Simulation summary

* FeNiF6 (space group R-3): DFT-r2SCAN electronic DOS in a window of about ±0.2 eV centered on the Fermi energy 0.200 states/eV per atom, spin polarisation in the vicinity of the Fermi level 100 %, highest spin moment of any atom 3.975 Bohr magnetons
* RbKCo4Te4 (space group C2/m), (110)-layered antiferromagnetic order: DFT-r2SCAN electronic DOS in a window of about ±0.2 eV centered on the Fermi energy 0.533 states/eV per atom, highest spin moment of any atom 1.351 Bohr magnetons
* Mn2P (space group I4/mcm): DFT-r2SCAN electronic DOS in a window of about ±0.2 eV centered on the Fermi energy 1.051 states/eV per atom
* ScLi4Sn (space group F-43m): revTPSS electronic DOS in a window of about ±0.2 eV centered on the Fermi energy 0.840 states/eV per atom